Crystal; Symmetry; Functional; Result
orthorhombic K2P3; Fddd, no. 70; the study of doping limits (r²SCAN, against HSE06's band edges); "n-type doping limit below the conduction band minimum -0.30 eV; p-type doping limit relative to the valence band maximum -0.31 eV; lower of the two doping limits, each measured into the gap from its band edge -0.31 eV"
cubic Mg3ZnO4; Pm-3m, no. 221; the study of doping limits (r²SCAN, against HSE06's band edges); "n-type doping limit below the conduction band minimum 0.81 eV; p-type doping limit relative to the valence band maximum -0.25 eV"
chalcopyrite CuAlTe2; -; the study of doping limits (r²SCAN+rVV10, against HSE06's band edges); "n-type doping limit below the conduction band minimum 1.438 eV; p-type doping limit relative to the valence band maximum -0.33 eV"
rhombohedral ScIn3S6; R3, no. 146; the study of doping limits (r²SCAN+rVV10, against HSE06's band edges); "n-type doping limit below the conduction band minimum -0.11 eV; p-type doping limit relative to the valence band maximum 0.77 eV; higher of the two doping limits, each measured into the gap from its band edge 0.77 eV"
monoclinic Y2O2(O2); C2/m, no. 12; the study of doping limits (r²SCAN, against HSE06's band edges); "n-type doping limit below the conduction band minimum 3.02 eV; p-type doping limit relative to the valence band maximum 0.14 eV"
orthorhombic SrCa(CO3)2; Pmc21, no. 26; the study of doping limits (r²SCAN, against HSE06's band edges); n-type doping limit below the conduction band minimum 2.00 eV
orthorhombic AgPtPS2; Cmc21, no. 36; the study of doping limits (r²SCAN, against HSE06's band edges); "n-type doping limit below the conduction band minimum 0.20 eV; p-type doping limit relative to the valence band maximum -0.39 eV"
In4AsP3; Amm2; the study of doping limits (r²SCAN+rVV10, against HSE06's band edges); "n-type doping limit below the conduction band minimum -0.88 eV; p-type doping limit relative to the valence band maximum -0.55 eV"
rhombohedral CdAlSbTe; R3m, no. 160; the study of doping limits (r²SCAN, against HSE06's band edges); "n-type doping limit below the conduction band minimum 0.27 eV; p-type doping limit relative to the valence band maximum 0.25 eV"
tetragonal Mg2SnSiAs4; I-4, no. 82; the study of doping limits (r²SCAN+rVV10, against HSE06's band edges); "n-type doping limit below the conduction band minimum 0.28 eV; p-type doping limit relative to the valence band maximum 0.46 eV"
tetragonal CaLa2Te4; I-42d, no. 122; the study of doping limits (r²SCAN+rVV10, against HSE06's band edges); "n-type doping limit below the conduction band minimum -0.18 eV; p-type doping limit relative to the valence band maximum 1.06 eV; lower of the two doping limits, each measured into the gap from its band edge -0.18 eV"
tetragonal Cu2BeSiTe4; I-42m, no. 121; the study of doping limits (r²SCAN+rVV10, against HSE06's band edges); "n-type doping limit below the conduction band minimum 0.71 eV; p-type doping limit relative to the valence band maximum -0.24 eV; lower of the two doping limits, each measured into the gap from its band edge -0.24 eV"
Sb2TeSe2; R-3m; the study of doping limits (r²SCAN+rVV10, against HSE06's band edges); "n-type doping limit below the conduction band minimum 0.366 eV; p-type doping limit relative to the valence band maximum -0.16 eV"
MgZrO3; R3c; the study of doping limits (r²SCAN, against HSE06's band edges); "n-type doping limit below the conduction band minimum 0.99 eV; p-type doping limit relative to the valence band maximum 2.22 eV"
monoclinic AgHg2InSe4; Cm, no. 8; the study of doping limits (r²SCAN+rVV10, against HSE06's band edges); "n-type doping limit below the conduction band minimum -0.44 eV; p-type doping limit relative to the valence band maximum 0.28 eV"
tetragonal Ag2HgSiSe4; I-42m, no. 121; the study of doping limits (r²SCAN+rVV10, against HSE06's band edges); n-type doping limit below the conduction band minimum 0.249 eV
trigonal Pt3P2S8; P-3m1, no. 164; the study of doping limits (r²SCAN+rVV10, against HSE06's band edges); n-type doping limit below the conduction band minimum 0.92 eV
cubic CaIn2O4; Fd-3m, no. 227; the study of doping limits (r²SCAN, against HSE06's band edges); "n-type doping limit below the conduction band minimum -0.39 eV; p-type doping limit relative to the valence band maximum 1.97 eV"
chalcopyrite CuAlS2; -; the study of doping limits (r²SCAN, against HSE06's band edges); "n-type doping limit below the conduction band minimum 1.48 eV; p-type doping limit relative to the valence band maximum -0.28 eV"
tetragonal CuCd2GaTe4; I-42m, no. 121; the study of doping limits (r²SCAN, against HSE06's band edges); "n-type doping limit below the conduction band minimum 0.366 eV; p-type doping limit relative to the valence band maximum 0.23 eV"
orthorhombic CsYHgTe3; Cmcm, no. 63; the study of doping limits (r²SCAN+rVV10, against HSE06's band edges); "n-type doping limit below the conduction band minimum 0.42 eV; p-type doping limit relative to the valence band maximum -0.28 eV"
monoclinic HfGe2O6; C2/c, no. 15; the study of doping limits (r²SCAN, against HSE06's band edges); n-type doping limit below the conduction band minimum 0.93 eV
monoclinic AgBO2; Cc, no. 9; the study of doping limits (r²SCAN, against HSE06's band edges); "n-type doping limit below the conduction band minimum 1.31 eV; p-type doping limit relative to the valence band maximum -0.38 eV"
orthorhombic Ag2CdSiSe4; Pmn21, no. 31; the study of doping limits (r²SCAN, against HSE06's band edges); "n-type doping limit below the conduction band minimum 0.48 eV; p-type doping limit relative to the valence band maximum 0.14 eV"